Cu2 Ge4 Pd2 Sr3 (Immm) / r2SCAN meta-GGA / 11 component of the elastic stiffness tensor in Voigt notation 124 GPa / 12 component of the elastic stiffness tensor in Voigt notation 36.2 GPa / 13 component of the elastic stiffness tensor in Voigt notation 58.3 GPa / 22 component of the elastic stiffness tensor in Voigt notation 99.8 GPa / 23 component of the elastic stiffness tensor in Voigt notation 50.4 GPa / 33 component of the elastic stiffness tensor in Voigt notation 130 GPa
Co1 Ir2 (Cmcm) / r2SCAN meta-GGA / average Bader charge of Co 0.49 e / average Bader charge of Ir -0.25 e